VGaBa2O6 (#225) | PET-MAD-S 1.6 (machine-learned potential) | bulk modulus B0 170 GPa
MoPtCo6 (P4/mmm) | PET-OMat-S (machine-learned potential) | bulk modulus B0 164 GPa
NbZr (#25), on the lattice of TaNb | PET-OMat-S (machine-learned potential) | bulk modulus B0 168 GPa
MgHf4N5 (Immm) | DFT (PBEsol) | bulk modulus B0 255 GPa
InHfSe2 (#166) | PET-OMat-S (machine-learned potential) | bulk modulus B0 36 GPa
PbY2 (#129) | PET-MAD-S 1.6 (machine-learned potential) | bulk modulus B0 58 GPa
GaCd2LiTe4 (#82) | DFT (LDA) | bulk modulus B0 39 GPa
ordered Cd0.8Hg0.2Se (#139) | PET-OMat-S (machine-learned potential) | bulk modulus B0 58 GPa
GaBaO3 (#221) | DFT (PBEsol) | bulk modulus B0 140 GPa
NiBa4 (#221) | DFT (LDA) | bulk modulus B0 21 GPa
CsGdSeS (P2/m) | hybrid DFT (HSE06) | bulk modulus B0 38 GPa
ordered Cd0.6Hg0.4Se (#44) | PET-OMAD-S (machine-learned potential) | bulk modulus B0 51 GPa
PbFe7 (#139) | DFT (PBEsol) | bulk modulus B0 173 GPa
PtFeMnTi (#216) | rVV10 | bulk modulus B0 173 GPa
AuCo7 (#225) | SevenNet-0 (machine-learned potential) (remark: doubtful: the cell is unstable against strain in DFT) | bulk modulus B0 185 GPa
ordered Cu2In0.5Al0.5 (#12) | DFT (PBEsol) | bulk modulus B0 131 GPa
Hg2Zn3SeTe4 (#160) | Stillinger-Weber (force field) | bulk modulus B0 49 GPa
ordered Hg0.5Zn0.5S (#186), on the lattice of HgZnSe2 | DFT (PBEsol) | bulk modulus B0 32 GPa
C24H15F6O8SbS8 (P-1) | SevenNet-l3i5+D3(BJ) (machine-learned potential) | bulk modulus B0 12 GPa
BaLaO2Br (#107), on the lattice of LaPbO2Br | DFT (r2SCAN) | bulk modulus B0 53 GPa
ordered AlAs0.375Sb0.625 (#160) | MACE-MPA-0 (machine-learned potential) | bulk modulus B0 58 GPa
Zn2CdSe3 (#156) | Stillinger-Weber (force field) | bulk modulus B0 62 GPa
Ca2TaIr4Si3 (P-4m2) | hybrid DFT (HSE06) | bulk modulus B0 163 GPa
Zr3Ta5N6 (C2/m) | DFT (r2SCAN) | bulk modulus B0 279 GPa
Zn2BeMgTe4 (#156) | PET-MAD-S 1.6 (machine-learned potential) | bulk modulus B0 44 GPa
BiCuCs2Cl6 (#139), on the lattice of Cs2CuAuCl6 | DFT (r2SCAN) | bulk modulus B0 35 GPa
MoV8 (#139) | MACE-MPA-0 (machine-learned potential) | bulk modulus B0 190 GPa
Mo4TaZr (#65) | EAM (force field) | bulk modulus B0 229 GPa
HgCs4P2 (#166) | vdW-DF-cx | bulk modulus B0 20 GPa
Pt8Ir (#139) | SevenNet-0 (machine-learned potential) | bulk modulus B0 247 GPa
Cd3S2Se (#160) | DFT (PBEsol) | bulk modulus B0 58 GPa
awaruite (FeNi3) | DFT (PBEsol) | bulk modulus B0 223 GPa